O-Ru(cymene)(chd·H)*-decorated amorphous HfO2 (6.7 OH per nm²), made by O-H* + Ru(cymene)(chd) → O-Ru(cymene)(chd·H)*, reaction Ru(cymene)(chd·H)* + H2 → Ru(chd·H)(H2)* + cymene (with the co-reactant's H-H bond parted), 1.19 nm² cell
functional: HSE06-D3(BJ)//r2SCAN+rVV10
remark: not checked against measurements; a structure isn't fully relaxed; one patch of a glass that a learned potential made
reaction energy (from the separated reactants to the adsorbed products): -0.09 eV
reaction energy (from the separated reactants to the separated products): 0.86 eV
reaction energy (from the separated reactants to the separated products, with the surface annealed): 0.34 eV
desorption energy of the gaseous product: 0.95 eV

non-crystalline SiO2 with 4.1 surface OH groups per square nanometer, reaction [C7H5O2]* + MoO2Cl2 → Cl* + [C7H5O2]MoO2Cl at a full inhibitor layer of benzoic acid (bound by PhCOOH + OH* → C7H5O2* + H2O; 3.4 per nm²), less one molecule per cell,, 1.45 nm² cell
functional: r2SCAN+rVV10
remark: not checked against measurements; one patch of a glass that a learned potential made; the slab has a lower form
reaction energy (from the separated reactants to the separated products): 0.70 eV

clean (100) surface of TiN, reaction MoCl5 → MoCl5* (between the inhibitors) at a full inhibitor layer of 1,2-ethanedithiol (bound by ethanedithiol → C2H5S2* + ½ H2; 3.4 per nm²), 1.78 nm² cell
functional: rev-vdW-DF2//r2SCAN+rVV10
remark: not checked against measurements; other bonds change too; the inhibitors move aside, over an unknown barrier; the reference layer relaxed to a lower form
reaction energy (from the separated reactants to the adsorbed products): -2.22 eV

a-MoO3 with 4.1 OH/nm² (Mo native oxide model), reaction [C2H5O]* + HfCl4 → Cl* + [C2H5O]HfCl3 at a full inhibitor layer of ethanol (bound by EtOH + OH* → C2H5O* + H2O; 3.4 per nm²), less one molecule per cell,, 1.46 nm² cell
functional: r2SCAN+rVV10
remark: not checked against measurements; in the adsorbed product the ligand only bridges to the surface; one patch of a glass that a learned potential made; other bonds change too
reaction energy (from the separated reactants to the adsorbed products): -1.72 eV